Simulation summary

monoclinic magnesium cadmium zinc oxide (MgCdZnO$_3$) [Cm, monoclinic], +1.5% biaxial strain in the (001) plane
functional: DFT-r2SCAN
E$_{strained}$ − E$_{unstrained}$: 2.592 meV per atom
avg. in-plane stress (+ = tension): 2.150 GPa

trigonal magnesium zinc oxide (Mg$_2$ZnO$_3$) [P$\bar{3}$m1, trigonal], +2.4% biaxial strain in the (0001) plane, other dimensions held
functional: DFT (LDA)
E$_{strained}$ − E$_{unstrained}$: 13.86 meV per atom
avg. in-plane stress (+ = tension): 9.397 GPa

cubic YB$_6$ (yttrium hexaboride) [Pm$\bar{3}$m, cubic], +0.75% biaxial strain in the (111) plane
functional: CHGNet 0.3.0 (machine-learned potential)
E$_{strained}$ − E$_{unstrained}$: -0.304 meV per atom
avg. in-plane stress (+ = tension): -0.657 GPa

monoclinic hafnium titanium oxide (Hf$_3$TiO$_8$) [P2/m, monoclinic], -0.5% biaxial strain in the (100) plane
functional: DFT-PBE
E$_{strained}$ − E$_{unstrained}$: 0.645 meV per atom
avg. in-plane stress (+ = tension): -1.535 GPa

orthorhombic BC$_2$N [P222$_1$, orthorhombic], -0.8% biaxial strain in the (010) plane
functional: PET-MAD-S 1.6 (machine-learned potential)
E$_{strained}$ − E$_{unstrained}$: 2.167 meV per atom
avg. in-plane stress (+ = tension): -7.484 GPa

monoclinic InP$_3$O$_9$ (indium metaphosphate) [Cc, monoclinic], -1% biaxial strain in the (001) plane
functional: DFT-r2SCAN
E$_{strained}$ − E$_{unstrained}$: 1.341 meV per atom
avg. in-plane stress (+ = tension): -1.272 GPa

monoclinic magnesium zinc oxide (Mg$_2$Zn$_3$O$_5$) [Cm, monoclinic], +1% uniaxial strain along [100]
functional: DFT (LDA)
E$_{strained}$ − E$_{unstrained}$: 0.531 meV per atom
uniaxial stress (tension positive): 1.649 GPa

chalcopyrite copper aluminum sulfide, -1% uniaxial strain along [001]
functional: DFT (LDA)
E$_{strained}$ − E$_{unstrained}$: 0.339 meV per atom
uniaxial stress (tension positive): -0.609 GPa

β-bismuth(I) iodide, +1.2% biaxial strain in the (100) plane
functional: r2SCAN+D3(BJ)
E$_{strained}$ − E$_{unstrained}$: 1.169 meV per atom
avg. in-plane stress (+ = tension): 0.380 GPa

tetragonal perovskite barium titanium oxide, +1% uniaxial strain along [100]
functional: DFT-PBE
E$_{strained}$ − E$_{unstrained}$: 0.744 meV per atom
uniaxial stress (tension positive): 1.799 GPa

epsilon-Ag$_3$Sn [Pmmn, orthorhombic], +1.6% biaxial strain in the (001) plane
functional: PET-OMAD-S (machine-learned potential)
E$_{strained}$ − E$_{unstrained}$: 2.263 meV per atom
avg. in-plane stress (+ = tension): 1.305 GPa

monoclinic Ta$_3$VN$_4$O$_4$ [Cm, monoclinic], -1.5% uniaxial strain along [010]
functional: DFT-r2SCAN
E$_{strained}$ − E$_{unstrained}$: 2.659 meV per atom
uniaxial stress (tension positive): -4.149 GPa

orthorhombic GeSiO$_4$ [Cmmm, orthorhombic], -2% biaxial strain in the (001) plane
functional: PBE+D3(BJ)
E$_{strained}$ − E$_{unstrained}$: 10.93 meV per atom
avg. in-plane stress (+ = tension): -9.936 GPa

CdZnSSe [P3m1], +1% biaxial strain in the (0001) plane
functional: DFT-PBEsol
E$_{strained}$ − E$_{unstrained}$: 1.506 meV per atom
avg. in-plane stress (+ = tension): 1.010 GPa

perovskite caesium calcium chloride, -1.5% biaxial strain in the (110) plane
functional: DFT-PBE
E$_{strained}$ − E$_{unstrained}$: 2.131 meV per atom
avg. in-plane stress (+ = tension): -0.715 GPa

2H-tin(IV) sulfide [P$\bar{3}$m1, trigonal], -2.4% biaxial strain in the (0001) plane
functional: PBE+D3(BJ)
E$_{strained}$ − E$_{unstrained}$: 12.87 meV per atom
avg. in-plane stress (+ = tension): -3.911 GPa

alpha-tungstic oxide [P4/nmm, tetragonal], +1.5% uniaxial strain along [001]
functional: DFT-PBEsol
E$_{strained}$ − E$_{unstrained}$: 1.525 meV per atom
uniaxial stress (tension positive): 2.479 GPa

Fe3Pt2Ni3 [Pmmm], +1% biaxial strain in the (010) plane, other dimensions held
functional: EAM (force field)
E$_{strained}$ − E$_{unstrained}$: 2.665 meV per atom
avg. in-plane stress (+ = tension): 3.562 GPa

hexagonal TlGaSSe [P$\bar{6}$m2, hexagonal], +1% uniaxial strain along [1-100]
functional: PET-OMAD-S+D3(BJ) (machine-learned potential)
E$_{strained}$ − E$_{unstrained}$: 0.545 meV per atom
uniaxial stress (tension positive): 0.705 GPa

rhombohedral elemental antimony [R$\bar{3}$m, rhombohedral], +4.5% shear strain between [0001] and [1-100]
functional: DFT-PBEsol
E$_{strained}$ − E$_{unstrained}$: 7.505 meV per atom
shear stress component: 1.769 GPa

pyrochlore yttrium hafnate, -3% biaxial strain in the (001) plane, other dimensions held
functional: MACE-MPA-0+D3(BJ) (machine-learned potential)
E$_{strained}$ − E$_{unstrained}$: 36.26 meV per atom
avg. in-plane stress (+ = tension): -15.93 GPa

cubic perovskite lead metagermanate, +1% uniaxial strain along [001]
functional: DFT-PBEsol
E$_{strained}$ − E$_{unstrained}$: 0.644 meV per atom
uniaxial stress (tension positive): 1.896 GPa

hexagonal BaSnGe$_3$O$_9$ [P$\bar{6}$c2, hexagonal], +1.2% biaxial strain in the (10-10) plane
functional: rigid-ion Morse (force field)
E$_{strained}$ − E$_{unstrained}$: 2.613 meV per atom
avg. in-plane stress (+ = tension): 2.167 GPa

rhombohedral ZnGeN$_2$ (zinc germanium dinitride) [R3m, rhombohedral], +2% uniaxial strain along [0001]
functional: DFT-PBE
E$_{strained}$ − E$_{unstrained}$: 3.437 meV per atom
uniaxial stress (tension positive): 5.031 GPa

ZB indium(III) phosphide, -4.5% biaxial strain in the (001) plane
functional: DFT-PBE
E$_{strained}$ − E$_{unstrained}$: 31.60 meV per atom
avg. in-plane stress (+ = tension): -4.376 GPa

wurtzite aluminium phosphide, +2% uniaxial strain along [1-100]
functional: DFT-PBE
E$_{strained}$ − E$_{unstrained}$: 3.210 meV per atom
uniaxial stress (tension positive): 2.476 GPa

monoclinic ruthenium palladium nickel silicide (Ru$_4$PdNi$_3$Si$_4$) [Pm, monoclinic], -0.5% uniaxial strain along [010]
functional: PET-OMat-S (machine-learned potential)
E$_{strained}$ − E$_{unstrained}$: 0.219 meV per atom
uniaxial stress (tension positive): -1.097 GPa

CuPt-ordered In2AsSb [R3m], -1% biaxial strain in the (10-10) plane
functional: DFT-PBEsol
E$_{strained}$ − E$_{unstrained}$: 1.718 meV per atom
avg. in-plane stress (+ = tension): -0.884 GPa

rhombohedral GeSi$_7$ [R3m, rhombohedral], -4.5% biaxial strain in the (0001) plane
functional: DFT (LDA)
remark: doubtful
E$_{strained}$ − E$_{unstrained}$: 58.82 meV per atom

Fe4Co [Fmmm], +1% biaxial strain in the (001) plane
functional: EAM (force field)
E$_{strained}$ − E$_{unstrained}$: 2.393 meV per atom
avg. in-plane stress (+ = tension): 3.232 GPa

orthorhombic hafnium niobium oxide (Hf$_3$NbO$_8$) [Pmm2, orthorhombic], -1.5% uniaxial strain along [001]
functional: PET-OMAD-S (machine-learned potential)
E$_{strained}$ − E$_{unstrained}$: 2.377 meV per atom
uniaxial stress (tension positive): -4.927 GPa

tetragonal lead tin sulfide (Pb$_3$SnS$_4$) [P4/mmm, tetragonal], +2.4% biaxial strain in the (110) plane, other dimensions held
functional: DFT-PBEsol
E$_{strained}$ − E$_{unstrained}$: 13.68 meV per atom
avg. in-plane stress (+ = tension): 3.379 GPa